DFT results

Compound  Space group  Functional  Result  observed
rhombohedral SrZrN2  No. 166  r²SCAN+rVV10  volumetric mass density 5.94 g/cm³; signed distance to the hull of all other phases (positive above) -98 meV atom⁻¹; cohesive energy 6.02 eV/atom  -
orthorhombic Pb3W2Tc2O13  No. 42  r²SCAN+U  volumetric mass density 9.06 g/cm³; signed distance to the hull of all other phases (positive above) 110 meV atom⁻¹; total DOS at the Fermi energy 0.09 per eV per atom  -
tetragonal Mn4GeSe2  No. 139  r2SCAN  volumetric mass density 4.92 g/cm³; signed distance to the hull of all other phases (positive above) 46 meV atom⁻¹; cohesive energy 3.69 eV/atom  -
CsCl-type PbSe  -  PBE  volumetric mass density 8.77 g/cm³; signed distance to the hull of all other phases (positive above) 239 meV atom⁻¹; cohesive energy 3.11 eV/atom; total DOS at the Fermi energy 0.44 per eV per atom  PbSe (Fm-3m): cohesive energy = 523 kJ/mol (heats of formation); PbSe (rock salt, Fm-3m): density = 8.3 g/cm³ (300 K)
rhombohedral CaPtF6  No. 148  r²SCAN+U  volumetric mass density 4.95 g/cm³; signed distance to the hull of all other phases (positive above) -96 meV atom⁻¹  density = 4.86 g/cm³ (LiSbF6 type, powder)
Sb2TeSe2  P21/m  r²SCAN+rVV10  volumetric mass density 5.77 g/cm³; signed distance to the hull of all other phases (positive above) 21 meV atom⁻¹  -
tetragonal Na2HgS2  No. 139  r2SCAN  volumetric mass density 2.86 g/cm³; cohesive energy 2.60 eV/atom  -
orthorhombic ScNi2Ge  No. 63  r2SCAN  volumetric mass density 6.91 g/cm³; signed distance to the hull of all other phases (positive above) 67 meV atom⁻¹; cohesive energy 4.90 eV/atom; total DOS at the Fermi energy 0.44 per eV per atom  -
KBrO4  I41/a  r2SCAN  volumetric mass density 3.10 g/cm³; signed distance to the hull of all other phases (positive above) 267 meV atom⁻¹; cohesive energy 2.67 eV/atom  -
LiSrScF6  P321  r2SCAN  volumetric mass density 3.34 g/cm³; signed distance to the hull of all other phases (positive above) 61 meV atom⁻¹; cohesive energy 5.38 eV/atom  -
KIrO3  Cmcm  PBE  volumetric mass density 6.92 g/cm³; signed distance to the hull of all other phases (positive above) 32 meV atom⁻¹; cohesive energy 4.59 eV/atom; total DOS at the Fermi energy 0.51 per eV per atom  KIrO3 (KSbO3 type, Pn-3): density = 6.5 g/cm³
tetragonal YCuAl3  No. 107  PBE  volumetric mass density 4.23 g/cm³; signed distance to the hull of all other phases (positive above) -6 meV atom⁻¹; cohesive energy 4.05 eV/atom; total DOS at the Fermi energy 0.27 per eV per atom  -